DFT results

* ZnTi6N4 (No. 194): DFT (r2SCAN) density 5.32 g/cm3, formation energy with respect to competing phases 66 meV atom⁻¹, atomization energy per atom 5.92 eV/atom, electronic density of states at the Fermi level N(EF) 0.59 per eV per atom
* KAgSe (No. 129): r²SCAN+rVV10 computed VBM–CBM gap 0.91 eV
* KSbS2 (No. 15), (010) surface: r²SCAN+rVV10 surface formation energy 0.27 J/m^2
* Hf2Co (No. 227): PBEsol+DMFT at 600 K with a fixed double counting magnetic-ion contribution to the states at the poorer edge of the DMFT gap (0 if there is no gap or a wide band sets it) 0.00 %